First-principles data

## triclinic Zn4AuP7 (space group P1), pair in the close arrangement
DFT (r2SCAN) results
shortest distance between the two Au atoms: 2.912 Å